With PBEsol ΔSCF on r2SCAN+rVV10 geometries, we obtain for a surface Zr atom (bonded to 6 O; 1.3 Å below the adsorbate-free surface's top heavy atom) beside the adsorbed product of the step O-H* + GaMe3 → O-GaMe2* + CH4 on hydroxylated m-ZrO₂(1̄11) slab with 4.5 bridge-bonded OH per nm² of surface (θ = 0.75 nm⁻²) (remark: its lab check passed, but had no case like this; its calibration, in a metal, may not carry over; the product may have lower forms; less sure for a transition metal in a compound) a core-level Zr 3d5/2 binding energy (from the vacuum level of the adsorbate-free surface, calibrated to one measured line) of 186.14 eV.